## α-Si3N4, +1.5% biaxial strain in the (11-20) plane
GFN1-xTB (tight binding) results
me*: 0.93 m_e
measured: Si3N4 (amorphous): electron mass = 0.5 m_e (film, approximate value)